Within r²SCAN+rVV10, a surface In atom (bonded to 5 O; 1.5 Å below the adsorbate-free surface's top heavy atom) beside the adsorbed product of the step O-H* + Si2Cl6 → O-Si(SiCl3)Cl2* + HCl (SiCl3 = trichlorosilyl) on hydroxylated bixbyite In2O3(111), with 3.4 bridging OH per nm² (coverage 0.56 per nm²) (remark: the product may have lower forms) is found to have a shortest In–O bond length of 2.09 angstrom and a longest In–O bond length of 2.27 angstrom.